Computed values

Within r²SCAN+rVV10, Sc3GaO6 (Ia-3) is found to have an effective mass of electrons of 0.49 m0.
MgZrO3 (R3c) was studied in HSE06 with spin-orbit coupling where it matters, over all directions, where its effective mass of electrons equals 1.99 m0.
rutile SnO2 (P42/mnm) was studied in HSE06 with spin-orbit coupling where it matters, over all directions, where its effective mass of electrons equals 0.24 m0. When it is measured, the electron mass is 0.3 m_e (density-of-states).
CdBe2Se3 (Fdd2) was studied in r²SCAN+rVV10, where its effective mass of electrons equals 0.25 m0.
Within r²SCAN+rVV10, antiperovskite Ca₃BiN is found to have an effective mass of electrons of 0.27 m0.
neodymium chromite (NdCrO₃) (Pnma) was studied in r²SCAN+U+rVV10, without spin-orbit coupling, over all directions, where its effective mass of electrons equals 1.13 m0.
AgCu2AsS4 (I-42m) was studied in r²SCAN, without spin-orbit coupling, over all directions, where its effective mass of electrons equals 0.17 m0.
Within r²SCAN+rVV10, without spin-orbit coupling, over all directions, CaLaMgTaO₆ (Pc) is found to have an effective mass of electrons of 2.52 m0.
Within r²SCAN, without spin-orbit coupling, over all directions, Ba₃Y₂O₆ (I4/mmm) is found to have an effective mass of electrons of 1.31 m0.
gallium iodate (Ga(IO₃)₃) (P6₃) was studied in HSE06 with spin-orbit coupling where it matters, over all directions, where its effective mass of electrons equals 1.32 m0.
NiO (Fm-3m) was studied in r²SCAN+U, without spin-orbit coupling, over all directions, where its effective mass of electrons equals 1.17 m0.
cesium aluminate (CsAlO₂) (Fd3̄m) was studied in r²SCAN+rVV10, where its effective mass of electrons equals 0.36 m0.